When F-doped 2H-MoS<sub>2</sub> (P63/mmc, 6.25% of S sites substituted, 2.3×10²¹ cm⁻³) (bulk layered crystal, periodic neutral dopants, undoped r2SCAN+rVV10 lattice, site symmetry m, no SOC) is calculated with LAK on r2SCAN+rVV10 geometries (remark: not checked against measurements; another form is close in energy, and other methods may prefer it), the shift on doping of the fourth-lowest level into which the conduction band edge splits (majority spin) is 0.212 eV and the spectral weight of the fourth-lowest level into which the conduction band edge splits (majority spin) is 27 %.